- Ta2V3Mn (space group R-3m): SG4 calculated band gap 0.00 eV
- CdGaAlSeS2Te (space group P1): HISS calculated band gap 3.00 eV